DFT results

Compound; Symmetry; Case; Functional; Volume [Å³ per atom]
Sb4As2TeS3; Cm, No. 8; +0.8% uniaxial strain along [010]; rev-vdW-DF2; 26.0
La-Zn-In compound La2Zn5In3; P-4m2, No. 115; -; LDA; 20.9